## Ruddlesden-Popper Ba2HfO4, (001) film at +2% biaxial strain, space group P42/ncm, the ideal Ruddlesden-Popper cell's axes a ≤ b, single domain at 0 K and fixed strain
GGA-PBEsol results
remark: not checked against measurements; functionals give different space groups
average static dielectric constant: 44.1
out-of-plane static dielectric constant: 17.9
ε<sub>a</sub>(0): 57.2
static permittivity in the b direction: 57.2
total (ionic + electronic) dielectric constant in the c direction: 17.9

## ZrO<sub>2</sub> doped with 6.25% Mo (cation-site basis) in the polar orthorhombic Pca2_1 phase, with 3.12% cation vacancies (cation-site basis) as charge compensation, stress-free, one quasi-random Zr29Mo2O64 cell
HSE results
average clamped static dielectric constant: 28.2
κ along the long axis a (static, fixed strain): 23.2
clamped static relative permittivity along b: 29.3
static dielectric constant along the polar c axis at fixed strain: 32.0

## tetragonal (P42/nmc) HfO2 with uncompensated vacancies on 1.56% of the O sites, clamped to the polar phase's (001) plane at 0% biaxial strain, in its own lowest orientation, Hf32O63 cell
GGA-PBEsol results
remark: the same calculation in r2SCAN+rVV10 missed its lab check; functionals disagree widely
average clamped static dielectric constant: 97.5
clamped static out-of-plane κ for a fourfold axis lying in the film plane: 141.2
lowest principal static dielectric constant at constant strain: 17.8
middle principal static relative permittivity at fixed strain: 133.5
maximum principal static dielectric constant, strain-clamped: 141.2

## tetragonal (P42/nmc) ZrO2 with Zn on 3.12% of the cation sites and compensating vacancies on 1.56% of the O sites, stress-free, one quasi-random Zr31ZnO63 cell
r2SCAN+rVV10 results
remark: this method missed its lab check
average clamped static dielectric constant: 46.2
lowest principal static dielectric constant at constant strain: 19.1
middle principal static relative permittivity at fixed strain: 58.3
maximum principal static dielectric constant, strain-clamped: 61.4

## polar orthorhombic Hf<sub>0.25</sub>Zr<sub>0.75</sub>O<sub>2</sub> (space group 29) with cation-site Ca at 3.12% and compensating O vacancies on 1.56% of the O sublattice, stress-free, one quasi-random Zr24Hf7CaO63 cell
r²SCAN results
average clamped static dielectric constant: 24.9
κ along the long axis a (static, fixed strain): 21.2
clamped static relative permittivity along b: 26.3
static dielectric constant along the polar c axis at fixed strain: 27.1

## Si-doped t-ZrO<sub>2</sub> (P42/nmc, 9.38% Si on cation sites), stress-free, one quasi-random Zr29Si3O64 cell
r²SCAN results
remark: the same calculation in r2SCAN+rVV10 missed its lab check; the tetragonal cell is distorted, and is tetragonal only on average; the cell is held, and may deform if free
average clamped static dielectric constant: 36.5
lowest principal static dielectric constant at constant strain: 19.1
middle principal static relative permittivity at fixed strain: 39.1
maximum principal static dielectric constant, strain-clamped: 51.4

## polar orthorhombic Hf<sub>0.5</sub>Zr<sub>0.5</sub>O<sub>2</sub> (space group 29) with cation-site Y at 12.5% and compensating O vacancies on 3.12% of the O sublattice, (001) film at +2% biaxial strain, one quasi-random Hf14Zr14Y4O62 cell
r2SCAN+rVV10 results
remark: not checked against measurements
average clamped static dielectric constant: 25.5
through-thickness static dielectric constant at fixed strain: 28.2
mean optical dielectric constant: 4.71
κ along the long axis a (static, fixed strain): 21.2
clamped static relative permittivity along b: 27.2
static dielectric constant along the polar c axis at fixed strain: 28.2

## polar orthorhombic (Pca21) Hf0.5Zr0.5O2 with Cd on 6.25% of the cation sites and compensating vacancies on 3.12% of the O sites, stress-free, one quasi-random Hf15Zr15Cd2O62 cell
DFT-LDA results
average clamped static dielectric constant: 22.6
κ along the long axis a (static, fixed strain): 20.2
clamped static relative permittivity along b: 23.5
static dielectric constant along the polar c axis at fixed strain: 24.0